TiN: the TiN(001) surface with 1 O, 1 Si, 2 Ti and 2 H added, and 1 N removed, structure f0c7b1 / r2SCAN meta-GGA / net change in energy since the start: -3.07 eV
SiC: 4H-SiC with 4 C added and 1 Si removed, in charge state −2, structure ee6731 / PBEsol / net change in energy since the start: 0.16 eV
Si: the Si(001) surface with 1 As, 1 P and 3 H added, structure 232ae2 / PBEsol / net change in energy since the start: 0.12 eV
Ge: germanium with 4 O and 1 Sn added, and 1 Ge removed, structure 73fcb7 / r2SCAN meta-GGA / net change in energy since the start: -0.70 eV
ZrO2: monoclinic ZrO2 with 1 Nb added, and 1 O and 1 Zr removed, in charge state +1, structure 6c28d2 / r2SCAN meta-GGA / net change in energy since the start: -0.56 eV
MgO: MgO with 2 B, 1 C and 2 O added, and 2 Mg removed, structure 9f3be7 / PBEsol / net change in energy since the start: 0.99 eV
HfO2: the (−111) surface of monoclinic HfO2 with 1 N, 1 O and 2 H added, structure 0789c1 / PBEsol / net change in energy since the start: 0.44 eV
GaN: the GaN(10−10) surface with 1 Mg and 1 O added, structure 60d152 / PBEsol / net change in energy since the start: -1.36 eV
MoSe2: monolayer MoSe2 with 1 F, 1 Mo and 1 O added, and 1 Se removed, structure 8ea8a0 / r2SCAN meta-GGA / net change in energy since the start: -0.64 eV
Ru: the Ru(0001) surface with 1 F and 2 H added, structure c3e114 / PBEsol / net change in energy since the start: -3.80 eV
SiO2: α-quartz with 1 B, 2 O and 1 H added, structure b1cd42 / PBEsol / net change in energy since the start: -13.66 eV
BN: monolayer hexagonal BN with 2 C and 2 O added, structure f21abe / PBEsol / net change in energy since the start: 1.23 eV
GaAs: GaAs with 1 Te added and 3 As removed, in charge state −1, structure 3aa293 / r2SCAN meta-GGA / net change in energy since the start: -0.60 eV
InSe: monolayer InSe with 1 Au and 2 O added, and 1 Se removed, structure b30d55 / r2SCAN meta-GGA / net change in energy since the start: -3.56 eV
CdTe: CdTe with 2 Cl added and 3 Te removed, in charge state +2, structure 61010a / r2SCAN meta-GGA / net change in energy since the start: -0.14 eV